Calculated properties

Q: What does GGA-PBEsol give for niobium nitride (P6$_{3}$/mmc, hexagonal) (on the lattice of HfN)?
A: The average DOS within approximately ±0.2 eV of the Fermi level is 0.310 states/eV per atom.

Q: What does GGA-PBE give for V6CN2 (P312)?
A: The average DOS within approximately ±0.2 eV of the Fermi level is 0.506 states/eV per atom.